Relaxed structures from a DFT study of Ru on Si's site at the Frank partial of interstitial type in Si (Fd-3m)

They can include metastable forms and reference structures, such as a clean host or a free molecule. Learned potentials proposed many of the starting structures, and made any amorphous part.

The defect in the dipole's cell (RuSi623, charge +2), relaxed in r2SCAN:
624
Lattice="20.0514 -20.3168 -0.0005 20.2121 20.3168 -0.0013 0 0 15.3992" pbc="T T T"
Si 25.361 -12.389 0.021
Si 18.653 -9.755 0.02
Si 14.123 -9.16 0.008
Si 20.902 -9.007 0.037
Si 14.141 -6.768 0.043
Si 25.571 6.784 0.034
Si 18.802 9.018 0.035
Si 25.586 9.177 -0.001
Si 21.05 9.768 0.014
Si 14.336 12.392 0.018
Si 16.612 12.966 -0.001
Si 25.376 -10.044 0.052
Si 27.663 -9.518 0.091
Si 27.659 -7.133 0.098
Si 20.928 -6.656 0.072
Si 29.927 -6.56 0.103
Si 23.208 -5.968 0.086
Si 16.376 -5.894 0.065
Si 29.947 -4.162 0.121
Si 23.253 -3.593 0.119
Si 16.389 -3.515 0.112
Si 25.54 -2.885 0.13
Si 11.803 -2.813 0.119
Si 18.669 -2.736 0.118
Si 21.048 2.75 0.114
Si 27.912 2.826 0.09
Si 23.328 3.529 0.1
Si 16.458 3.601 0.13
Si 23.337 5.91 0.057
Si 16.5 5.976 0.092
Si 9.776 6.559 0.125
Si 18.779 6.666 0.07
Si 12.044 7.137 0.111
Si 12.038 9.522 0.091
Si 14.326 10.047 0.053
Si 25.481 -0.466 0.201
Si 18.722 -0.364 0.18
Si 21.001 0.378 0.174
Si 14.169 2.893 0.161
Si 9.759 4.159 0.174
Si 27.715 0.333 0.276
Si 14.179 0.473 0.273
Si 11.916 -0.296 0.424
Si 8.29 -1.342 1.471
Si 6.001 -1.136 1.601
Ru 30.764 1.35 1.599
Si 33.605 -1.001 1.724
Si 5.941 1.127 1.668
Si 33.115 1.268 1.688
Si 3.829 1.958 1.747
Si 22.07 18.347 1.74
Si 19.711 -19.144 1.766
Si 6.383 -4.771 1.842
Si 8.501 -3.637 1.84
Si 35.732 -1.881 1.783
Si 37.771 1.979 1.753
Si 31.37 3.619 1.836
Si 22.125 16.006 1.838
Si 19.921 19.162 1.763
Si 24.116 -16.058 1.878
Si 17.561 -15.994 1.851
Si 19.756 -15.198 1.866
Si 13.104 -13.15 1.88
Si 26.442 -13.248 1.945
Si 19.758 -12.865 1.904
Si 15.285 -12.205 1.897
Si 21.995 -12.134 1.923
Si 15.288 -9.853 1.93
Si 10.814 -9.571 1.895
Si 17.514 -9.005 1.948
Si 10.862 -7.19 1.89
Si 33.323 -4.747 1.895
Si 35.602 -4.205 1.877
Si 6.363 4.74 1.903
Si 33.382 4.856 1.856
Si 28.849 7.204 1.892
Si 22.199 9.028 1.941
Si 28.898 9.589 1.891
Si 24.426 9.886 1.92
Si 17.705 12.152 1.919
Si 24.432 12.243 1.886
Si 19.94 12.882 1.897
Si 13.254 13.244 1.943
Si 26.615 13.219 1.866
Si 19.929 15.214 1.859
Si 28.74 -10.439 2.02
Si 22.022 -9.796 1.959
Si 24.301 -9.164 1.979
Si 30.997 -7.492 2.02
Si 24.333 -6.794 2.006
Si 17.53 -6.645 1.986
Si 26.621 -6.165 2.023
Si 12.984 -6.029 1.971
Si 19.793 -5.874 2
Si 26.689 -3.741 2.042
Si 12.972 -3.593 2.034
Si 19.826 -3.511 2.037
Si 28.986 -3.055 2.043
Si 22.117 -2.783 2.048
Si 15.234 -2.734 2.045
Si 24.493 2.748 2.028
Si 19.893 3.528 2.035
Si 26.756 3.607 2.014
Si 19.922 5.891 1.998
Si 26.729 6.044 1.961
Si 13.11 6.205 2.039
Si 22.184 6.666 1.977
Si 15.393 6.821 2.014
Si 8.698 7.495 2.035
Si 15.413 9.185 1.98
Si 17.688 9.816 1.957
Si 10.959 10.441 2.018
Si 29.011 -0.53 2.123
Si 22.153 -0.407 2.105
Si 24.43 0.35 2.141
Si 17.579 0.422 2.112
Si 17.603 2.797 2.057
Si 10.792 3.154 2.134
Si 13.074 3.797 2.077
Si 15.31 -0.339 2.17
Si 10.874 0.715 2.424
Si 8.817 -0.071 3.335
Si 5.021 -1.928 3.547
Si 31.043 0.17 3.475
Si 34.524 1.931 3.485
Si 36.705 1.189 3.641
Si 7.143 1.594 3.587
Si 20.733 -18.339 3.691
Si 32.535 -1.642 3.687
Si 2.863 -1.157 3.654
Si 36.814 -1.125 3.681
Si 2.822 1.158 3.673
Si 18.901 18.356 3.687
Si 20.829 -15.996 3.786
Si 23.049 -15.258 3.806
Si 16.479 -15.225 3.786
Si 16.437 -12.9 3.819
Si 23.081 -12.942 3.845
Si 18.65 -12.092 3.833
Si 11.961 -10.219 3.824
Si 9.711 -6.54 3.804
Si 5.178 -4.218 3.756
Si 9.729 -4.147 3.789
Si 32.261 -3.927 3.837
Si 7.441 3.881 3.825
Si 30.033 4.131 3.752
Si 34.529 4.227 3.779
Si 30.014 6.543 3.793
Si 32.131 7.733 3.806
Si 25.586 9.178 3.847
Si 27.746 10.245 3.814
Si 21.052 12.109 3.825
Si 27.79 12.612 3.796
Si 23.264 12.918 3.807
Si 16.614 12.962 3.836
Si 23.221 15.24 3.769
Si 16.631 15.282 3.792
Si 18.852 16.013 3.778
Si 25.363 -12.386 3.87
Si 25.378 -10.04 3.902
Si 18.658 -9.75 3.87
Si 27.666 -9.512 3.94
Si 14.125 -9.156 3.858
Si 20.908 -9.001 3.887
Si 27.66 -7.124 3.948
Si 14.142 -6.765 3.894
Si 20.937 -6.648 3.92
Si 29.923 -6.536 3.949
Si 23.22 -5.959 3.934
Si 16.377 -5.893 3.914
Si 27.953 2.839 3.937
Si 23.332 3.529 3.945
Si 23.337 5.91 3.904
Si 16.5 5.977 3.942
Si 18.779 6.667 3.92
Si 25.571 6.785 3.881
Si 18.802 9.018 3.884
Si 12.038 9.523 3.941
Si 21.05 9.768 3.863
Si 14.326 10.047 3.904
Si 14.337 12.391 3.869
Si 29.937 -4.122 3.97
Si 23.274 -3.582 3.964
Si 16.391 -3.513 3.962
Si 25.573 -2.881 3.979
Si 11.802 -2.813 3.969
Si 18.671 -2.735 3.966
Si 18.725 -0.364 4.027
Si 21.005 0.379 4.018
Si 21.051 2.75 3.961
Si 14.169 2.893 4.01
Si 16.458 3.601 3.98
Si 9.758 4.159 4.025
Si 9.775 6.559 3.976
Si 12.043 7.138 3.961
Si 25.643 -0.467 4.056
Si 14.177 0.473 4.122
Si 27.962 0.328 4.153
Si 11.913 -0.295 4.274
Si 8.286 -1.341 5.322
Si 5.997 -1.137 5.451
Si 5.937 1.126 5.518
Si 33.733 1.166 5.491
Si 31.455 1.414 5.474
Si 19.695 -19.141 5.604
Si 35.856 -1.953 5.619
Si 33.757 -1.104 5.576
Si 3.825 1.958 5.597
Si 37.75 1.984 5.581
Si 22.065 18.35 5.587
Si 19.913 19.163 5.609
Si 24.115 -16.058 5.728
Si 17.564 -15.991 5.704
Si 19.76 -15.201 5.718
Si 13.096 -13.181 5.729
Si 15.277 -12.215 5.747
Si 10.812 -9.569 5.746
Si 10.861 -7.189 5.741
Si 6.382 -4.77 5.691
Si 35.636 -4.254 5.73
Si 8.5 -3.637 5.69
Si 31.217 3.706 5.708
Si 33.333 4.813 5.703
Si 28.855 7.197 5.731
Si 28.898 9.585 5.734
Si 24.432 12.243 5.735
Si 19.94 12.881 5.746
Si 26.615 13.219 5.715
Si 19.929 15.213 5.706
Si 22.124 16.008 5.687
Si 26.442 -13.248 5.795
Si 19.757 -12.868 5.754
Si 21.992 -12.14 5.773
Si 15.285 -9.86 5.78
Si 22.016 -9.803 5.809
Si 24.292 -9.176 5.829
Si 17.513 -9.007 5.797
Si 17.531 -6.646 5.834
Si 12.983 -6.028 5.821
Si 19.795 -5.872 5.848
Si 33.343 -4.752 5.766
Si 6.362 4.74 5.753
Si 19.923 5.891 5.846
Si 26.732 6.045 5.807
Si 22.185 6.666 5.826
Si 22.199 9.028 5.79
Si 15.413 9.185 5.831
Si 17.688 9.818 5.804
Si 24.427 9.885 5.77
Si 17.704 12.156 5.765
Si 13.259 13.241 5.798
Si 28.741 -10.436 5.869
Si 30.999 -7.481 5.866
Si 24.316 -6.812 5.858
Si 26.598 -6.196 5.879
Si 26.643 -3.788 5.906
Si 12.972 -3.592 5.884
Si 19.832 -3.509 5.883
Si 22.126 -2.78 5.891
Si 15.233 -2.734 5.893
Si 22.18 -0.405 5.93
Si 17.604 2.797 5.905
Si 24.498 2.751 5.869
Si 19.894 3.528 5.882
Si 26.756 3.611 5.853
Si 13.073 3.797 5.926
Si 13.11 6.204 5.889
Si 15.393 6.821 5.864
Si 8.697 7.497 5.885
Si 10.958 10.449 5.865
Si 28.922 -3.142 5.95
Si 15.31 -0.339 6.018
Si 17.58 0.422 5.958
Si 24.47 0.354 5.958
Si 10.791 3.153 5.984
Si 28.866 -0.702 6.231
Si 10.869 0.715 6.275
Si 8.811 -0.07 7.186
Si 30.875 0.063 7.251
Si 5.016 -1.929 7.398
Si 7.133 1.594 7.441
Si 20.718 -18.342 7.539
Si 32.552 -1.589 7.483
Si 2.858 -1.158 7.505
Si 36.837 -1.139 7.546
Si 2.811 1.158 7.521
Si 36.805 1.177 7.532
Si 34.659 1.954 7.458
Si 18.921 18.35 7.549
Si 20.829 -16 7.638
Si 16.474 -15.219 7.632
Si 5.178 -4.22 7.607
Si 9.727 -4.147 7.639
Si 29.967 4.185 7.642
Si 34.517 4.247 7.625
Si 27.79 12.61 7.644
Si 23.221 15.24 7.618
Si 18.862 16.008 7.632
Si 23.047 -15.263 7.657
Si 16.437 -12.897 7.669
Si 23.078 -12.947 7.695
Si 25.36 -12.391 7.72
Si 18.65 -12.092 7.683
Si 11.962 -10.222 7.673
Si 18.655 -9.751 7.72
Si 14.123 -9.157 7.707
Si 20.904 -9.004 7.736
Si 14.142 -6.766 7.743
Si 9.71 -6.539 7.655
Si 32.26 -3.88 7.676
Si 7.439 3.879 7.675
Si 29.993 6.572 7.662
Si 25.573 6.784 7.73
Si 32.128 7.73 7.655
Si 18.802 9.019 7.732
Si 25.586 9.177 7.697
Si 21.051 9.768 7.712
Si 27.748 10.241 7.663
Si 21.052 12.109 7.675
Si 14.339 12.388 7.724
Si 23.265 12.918 7.657
Si 16.619 12.95 7.694
Si 16.646 15.265 7.658
Si 25.375 -10.045 7.752
Si 27.662 -9.519 7.791
Si 27.659 -7.135 7.801
Si 20.93 -6.653 7.771
Si 29.925 -6.556 7.81
Si 23.21 -5.966 7.786
Si 16.377 -5.893 7.763
Si 29.943 -4.157 7.846
Si 23.257 -3.59 7.818
Si 16.392 -3.513 7.809
Si 25.544 -2.882 7.837
Si 11.802 -2.813 7.819
Si 18.673 -2.735 7.812
Si 21.052 2.751 7.807
Si 27.906 2.834 7.798
Si 23.332 3.528 7.791
Si 16.458 3.601 7.828
Si 23.339 5.909 7.752
Si 16.501 5.976 7.791
Si 9.775 6.558 7.825
Si 18.78 6.667 7.768
Si 12.042 7.138 7.809
Si 12.037 9.523 7.788
Si 14.326 10.044 7.755
Si 25.54 -0.46 7.938
Si 18.733 -0.363 7.867
Si 21.018 0.378 7.852
Si 14.169 2.893 7.859
Si 9.756 4.158 7.874
Si 14.176 0.472 7.97
Si 11.913 -0.296 8.122
Si 27.797 0.313 8.075
Si 8.28 -1.342 9.172
Si 31.369 1.354 9.23
Si 5.991 -1.137 9.303
Si 33.732 -1.107 9.414
Si 5.923 1.126 9.372
Si 33.655 1.157 9.35
Si 22.071 18.347 9.445
Si 19.725 -19.144 9.479
Si 6.382 -4.774 9.543
Si 8.498 -3.638 9.541
Si 35.838 -1.948 9.47
Si 3.806 1.954 9.454
Si 37.791 1.985 9.475
Si 31.193 3.659 9.538
Si 22.13 16.006 9.539
Si 19.922 19.161 9.473
Si 24.113 -16.063 9.579
Si 17.561 -15.989 9.553
Si 19.756 -15.201 9.567
Si 26.44 -13.252 9.645
Si 13.087 -13.196 9.578
Si 19.755 -12.869 9.605
Si 15.269 -12.224 9.596
Si 21.99 -12.142 9.623
Si 15.279 -9.867 9.63
Si 10.813 -9.57 9.596
Si 17.507 -9.013 9.647
Si 10.861 -7.19 9.59
Si 33.332 -4.739 9.604
Si 35.628 -4.251 9.577
Si 6.359 4.737 9.603
Si 33.309 4.793 9.553
Si 28.841 7.217 9.595
Si 22.2 9.029 9.64
Si 28.892 9.595 9.594
Si 24.428 9.885 9.62
Si 17.709 12.148 9.621
Si 24.432 12.243 9.586
Si 19.943 12.879 9.598
Si 13.256 13.25 9.644
Si 26.618 13.213 9.568
Si 19.936 15.211 9.561
Si 28.74 -10.443 9.719
Si 22.012 -9.807 9.659
Si 24.288 -9.181 9.679
Si 31.001 -7.497 9.721
Si 24.31 -6.818 9.708
Si 17.525 -6.651 9.684
Si 26.59 -6.202 9.728
Si 12.984 -6.028 9.671
Si 19.787 -5.878 9.698
Si 12.973 -3.593 9.733
Si 19.82 -3.515 9.734
Si 22.108 -2.786 9.744
Si 15.235 -2.734 9.742
Si 24.477 2.749 9.727
Si 19.894 3.528 9.73
Si 26.736 3.608 9.716
Si 19.923 5.893 9.695
Si 26.725 6.046 9.662
Si 13.11 6.204 9.738
Si 22.186 6.666 9.675
Si 15.393 6.819 9.714
Si 8.695 7.493 9.735
Si 15.415 9.182 9.68
Si 17.69 9.812 9.657
Si 10.958 10.438 9.717
Si 26.627 -3.795 9.755
Si 28.906 -3.154 9.8
Si 22.133 -0.409 9.794
Si 17.582 0.421 9.801
Si 24.397 0.352 9.833
Si 17.605 2.797 9.753
Si 10.792 3.153 9.833
Si 13.074 3.797 9.775
Si 15.312 -0.339 9.863
Si 28.822 -0.718 10.078
Si 10.873 0.714 10.123
Si 8.815 -0.07 11.032
Si 30.834 0.073 11.091
Si 5.015 -1.928 11.253
Si 32.518 -1.581 11.324
Si 7.139 1.594 11.283
Si 34.6 1.939 11.315
Si 20.709 -18.344 11.423
Si 2.855 -1.158 11.365
Si 36.82 -1.139 11.399
Si 2.804 1.156 11.391
Si 36.759 1.177 11.387
Si 18.907 18.353 11.403
Si 20.826 -16.001 11.488
Si 23.045 -15.264 11.506
Si 16.465 -15.226 11.481
Si 16.431 -12.903 11.518
Si 23.076 -12.949 11.545
Si 18.644 -12.097 11.532
Si 11.961 -10.226 11.522
Si 9.711 -6.54 11.505
Si 5.178 -4.219 11.458
Si 9.729 -4.147 11.489
Si 32.251 -3.877 11.521
Si 7.441 3.88 11.524
Si 29.969 4.164 11.482
Si 34.508 4.237 11.471
Si 29.997 6.556 11.506
Si 32.126 7.725 11.504
Si 25.586 9.178 11.55
Si 27.75 10.238 11.526
Si 21.052 12.108 11.528
Si 27.792 12.608 11.502
Si 23.264 12.918 11.509
Si 16.618 12.952 11.542
Si 23.221 15.24 11.472
Si 16.644 15.268 11.503
Si 18.86 16.009 11.48
Si 25.358 -12.394 11.57
Si 25.372 -10.049 11.602
Si 18.651 -9.756 11.569
Si 27.66 -9.523 11.639
Si 14.122 -9.16 11.557
Si 20.9 -9.009 11.586
Si 27.653 -7.14 11.649
Si 14.14 -6.768 11.593
Si 20.924 -6.658 11.62
Si 23.203 -5.972 11.635
Si 16.375 -5.895 11.613
Si 27.903 2.818 11.647
Si 23.321 3.533 11.646
Si 23.335 5.913 11.605
Si 16.501 5.975 11.641
Si 18.781 6.666 11.62
Si 25.569 6.786 11.584
Si 18.802 9.019 11.586
Si 12.039 9.519 11.639
Si 21.051 9.767 11.564
Si 14.327 10.045 11.602
Si 14.339 12.389 11.567
Si 29.921 -6.564 11.656
Si 29.934 -4.167 11.691
Si 23.245 -3.596 11.667
Si 16.388 -3.516 11.661
Si 25.529 -2.891 11.686
Si 11.803 -2.813 11.668
Si 18.667 -2.737 11.665
Si 18.712 -0.365 11.722
Si 20.983 0.379 11.709
Si 21.043 2.751 11.66
Si 14.171 2.893 11.709
Si 16.46 3.6 11.678
Si 9.757 4.158 11.724
Si 9.775 6.557 11.675
Si 12.043 7.135 11.659
Si 25.513 -0.468 11.782
Si 14.182 0.473 11.819
Si 27.769 0.29 11.925
Si 11.917 -0.296 11.971
Si 8.289 -1.341 13.02
Si 31.302 1.331 13.116
Si 6.001 -1.137 13.151
Si 5.942 1.126 13.219
Si 33.597 1.166 13.229
Si 19.664 -19.142 13.348
Si 35.807 -1.941 13.321
Si 33.696 -1.102 13.262
Si 3.832 1.957 13.3
Si 22.056 18.351 13.301
Si 19.901 19.162 13.331
Si 24.115 -16.059 13.429
Si 17.555 -15.997 13.4
Si 19.752 -15.206 13.415
Si 13.086 -13.199 13.427
Si 15.267 -12.225 13.446
Si 10.813 -9.573 13.445
Si 10.861 -7.191 13.44
Si 6.383 -4.77 13.392
Si 33.337 -4.745 13.439
Si 35.627 -4.248 13.422
Si 8.501 -3.636 13.39
Si 37.708 1.976 13.355
Si 31.203 3.644 13.374
Si 33.312 4.791 13.402
Si 24.432 12.243 13.437
Si 19.94 12.882 13.449
Si 26.615 13.22 13.418
Si 19.927 15.214 13.413
Si 22.122 16.008 13.391
Si 26.441 -13.249 13.494
Si 19.75 -12.874 13.454
Si 21.985 -12.147 13.472
Si 15.279 -9.868 13.479
Si 22.008 -9.812 13.508
Si 24.283 -9.188 13.528
Si 17.507 -9.013 13.497
Si 17.525 -6.652 13.535
Si 12.983 -6.029 13.521
Si 19.787 -5.879 13.549
Si 6.362 4.74 13.453
Si 19.922 5.891 13.548
Si 26.728 6.044 13.512
Si 22.184 6.666 13.528
Si 28.863 7.181 13.457
Si 22.199 9.028 13.492
Si 15.414 9.184 13.53
Si 28.903 9.573 13.453
Si 17.688 9.819 13.509
Si 24.427 9.885 13.471
Si 17.703 12.157 13.475
Si 13.257 13.246 13.488
Si 28.741 -10.44 13.569
Si 31.002 -7.497 13.567
Si 24.302 -6.827 13.557
Si 26.58 -6.215 13.576
Si 26.612 -3.815 13.598
Si 12.972 -3.593 13.583
Si 19.819 -3.516 13.586
Si 28.881 -3.175 13.633
Si 22.107 -2.787 13.596
Si 15.233 -2.734 13.593
Si 22.113 -0.41 13.639
Si 17.603 2.797 13.607
Si 24.475 2.75 13.575
Si 19.892 3.527 13.585
Si 26.738 3.612 13.558
Si 13.075 3.796 13.625
Si 13.111 6.204 13.588
Si 15.393 6.821 13.563
Si 8.697 7.495 13.585
Si 10.96 10.438 13.566
Si 15.31 -0.339 13.719
Si 17.579 0.421 13.661
Si 24.368 0.356 13.666
Si 10.793 3.153 13.683
Si 28.82 -0.749 13.882
Si 10.876 0.715 13.973
Si 8.82 -0.072 14.883
Si 30.783 0.022 15.005
Si 5.022 -1.928 15.098
Si 7.147 1.594 15.136
Si 20.733 -18.341 15.247
Si 32.489 -1.601 15.177
Si 2.865 -1.157 15.207
Si 2.822 1.157 15.224
Si 20.828 -15.998 15.337
Si 16.47 -15.232 15.327
Si 5.178 -4.218 15.307
Si 9.729 -4.147 15.338
Si 36.781 -1.133 15.257
Si 36.645 1.179 15.279
Si 34.443 1.915 15.258
Si 34.514 4.226 15.315
Si 27.79 12.612 15.346
Si 23.221 15.24 15.319
Si 18.849 16.014 15.333
Si 18.878 18.358 15.26
Si 23.047 -15.26 15.356
Si 16.429 -12.906 15.367
Si 23.079 -12.944 15.394
Si 18.643 -12.098 15.382
Si 11.96 -10.227 15.371
Si 9.711 -6.54 15.354
Si 32.265 -3.896 15.358
Si 7.442 3.881 15.374
Si 30.03 4.087 15.355
Si 30.014 6.517 15.385
Si 32.127 7.722 15.354
Si 27.747 10.244 15.367
Si 21.052 12.109 15.376
Si 23.264 12.918 15.357
Si 16.628 15.287 15.363
